First-principles data

crystal  symmetry  case  method  remark  luminescence band width at 0 K for capture of an electron by the defect with charge +1 [eV]
3C-silicon carbide  F-43m  point defect B(C), M_tot = 2 μ_B at q = +1, M_tot = 1 μ_B at q = 0  DD-r²SCAN  such values missed their lab check  0.39